Calculations on tau-MnAl [P4/mmm, no. 123] (-0.8% (110) biaxial strain) with r²SCAN yield a magnetization M of 1.34 Bohr magnetons per atom.

Calculations on Ge2STe2Se [Cm] with LDA yield a DOS near E_F (about ±0.4 eV) of 0.409 states/eV per atom.

Calculations on MgRhZn [Imma, no. 74] (in the MgAgZn lattice) with r²SCAN yield a DOS near E_F (about ±0.2 eV) of 0.769 states/eV per atom, an orientationally averaged unscreened plasma frequency of 4.741 eV and an orientationally averaged ρλ figure of merit of 11.59 10⁻¹⁶ Ω m².

Calculations on HfMoV4 [F-43m, no. 216] with WC yield an atomic volume of 14.9 Å³ per atom.

With r2SCAN+rVV10, we obtain for Mg3Cd2ZnO6 [Amm2, no. 38] a m_h* (harmonic average over directions) of 1.996 m_e, a Hill shear modulus of 43.05 GPa, a modulus of elasticity (Hill average) of 116.9 GPa, a Poisson's ratio (Voigt–Reuss–Hill average) of 0.357 and a polycrystalline longitudinal sound velocity of 6.143 km s⁻¹.

With vdW-DF2, we obtain for La4Ga2SiGe5 [C2] a theoretical E_g of 0.00 eV.

Calculations on SrTiF6 [R-3m, no. 166] (-0.75% (0001) biaxial strain) with SOGGA (remark: without LO-TO splitting) yield a highest optical phonon frequency at Γ of 624 1/cm.

With HSE, we obtain for BaIrGe3 [I4mm] a DOS near E_F (about ±0.2 eV) of 0.300 states/eV per atom.

With GGA-PBEsol, we obtain for ordered InAs0.5Sb0.5 [P4/nmm, no. 129] a formation energy of 0.01 eV atom⁻¹.

With r²SCAN, we obtain for Lu2YBiO6 [R3, no. 146] (in the Lu2BiSbO6 lattice) a lowest optical phonon frequency at Γ (imaginary shown as negative) of 66.05 1/cm, a mean electronic dielectric constant ε_∞ of 4.230, a polarization-averaged long-wavelength refractive index of 2.057 and a linear birefringence (e-ray index minus o-ray index) of -0.043.

Calculations on MgSiAsP [I212121] with WC yield an electron effective mass of 0.34 m_e.

Calculations on HfSnS4 [Pnc2, no. 30] with PET-OMAD-S (machine-learned potential) yield an atomic volume of 21.7 Å³ per atom.

With SCAN+rVV10, we obtain for Hf2TaCN [R3m, no. 160] a DOS near E_F (about ±0.2 eV) of 0.201 states/eV per atom.

With vdW-DF3-opt1, we obtain for Zr2ZnC [R-3m] a DOS near E_F (about ±0.2 eV) of 0.351 states/eV per atom and a mean magnitude of the group velocity on the Fermi surface of 4.572 10⁵ m/s.

Calculations on Hf2ZrSe4Te2 [P3m1, no. 156] with r2SCAN+D3(BJ) yield a formation energy of -1.37 eV atom⁻¹.

Calculations on ordered Hg0.8Zn0.2S0.4Se0.6 [Imm2, no. 44] with r²SCAN (remark: without LO-TO splitting) yield a highest optical phonon frequency at Γ of 295 1/cm.